Calculated properties

HfSnN2 in R-3m was studied in r2SCAN, where its cell volume per atom equals 14.8 Å^3/atom. ScNb3O6 in P63/mcm was studied in r2SCAN, where its cell volume per atom equals 11.9 Å^3/atom. HfSbTe4 in P2/m was studied in r²SCAN+rVV10, where its cell volume per atom equals 32.2 Å^3/atom. Sr3Cd2P2Se2 in R-3m was studied in r2SCAN, where its cell volume per atom equals 27.0 Å^3/atom. Within r²SCAN+U, Mo3(P2O7)2 in P1 is found to have a cell volume per atom of 13.1 Å^3/atom. NdFeSi in P4/nmm was studied in r²SCAN+rVV10, where its cell volume per atom equals 19.4 Å^3/atom. Within r2SCAN, Hf3TiN in C2/m is found to have a cell volume per atom of 17.6 Å^3/atom. Within r²SCAN+U+rVV10, ThTe2 in P-3m1 is found to have a cell volume per atom of 40.0 Å^3/atom. Within r²SCAN+rVV10, Cs2NiAl4Si2 in Ccce is found to have a cell volume per atom of 23.6 Å^3/atom. Within r2SCAN, HfAs2 in Pnma is found to have a cell volume per atom of 18.8 Å^3/atom. Ti3Ga2N2 in I4/mmm was studied in r2SCAN, where its cell volume per atom equals 12.4 Å^3/atom. Within r2SCAN, B2AsP in I-42d is found to have a cell volume per atom of 12.6 Å^3/atom. Within r2SCAN, RuIr3 in R-3m is found to have a cell volume per atom of 14.0 Å^3/atom. Hf3Cd2N2 in P63/mmc was studied in r2SCAN, where its cell volume per atom equals 15.8 Å^3/atom. Within r²SCANh, Ag23PbHgO4(PO4)7 in P1 is found to have a cell volume per atom of 13.9 Å^3/atom. Within r2SCAN, CsB4O6 in P21/c is found to have a cell volume per atom of 13.8 Å^3/atom. Within r²SCANh, TlAgZn14S16 in P3m1 is found to have a cell volume per atom of 20.3 Å^3/atom. Within optB86b-vdW, AuSb16F47 in P1 is found to have a cell volume per atom of 16.4 Å^3/atom. IrCu2Be15 in Imm2 was studied in r2SCAN, where its cell volume per atom equals 8.6 Å^3/atom. GeSi7 in R-3m was studied in r2SCAN, where its cell volume per atom equals 20.4 Å^3/atom. CuAlSi2N4 in I-4 was studied in r²SCAN+rVV10, where its cell volume per atom equals 9.8 Å^3/atom. Within r²SCAN+rVV10, Ba3Ge2O4 in R-3m is found to have a cell volume per atom of 20.5 Å^3/atom. Within r²SCAN+U, AlVO4 in Cmcm is found to have a cell volume per atom of 10.8 Å^3/atom. Ba3Y2O6 in Cmce was studied in PBEsol, where its cell volume per atom equals 18.2 Å^3/atom.